transition state of the gas-phase reaction Si(CH3)3(N(CH3)2) + Si(OCH3)(OSiH3)3 → Si(CH3)3(OSi(OSiH3)3) + N(CH3)3, singlet path; second reactant: a molecular model of a methoxy group; surface modeled: silica
functional: ωB97X-D3(BJ)
length of the forming C–N bond: 2.07 Å
Mayer bond order of the developing carbon–nitrogen bond: 0.44

tetragonal Al2Cu [I4/mcm], C_i-N_i defect pair, theta phase, supercell of 96 atoms when defect-free
functional: r²SCAN
d(C–N) in the lowest-energy structure found: 3.47 Å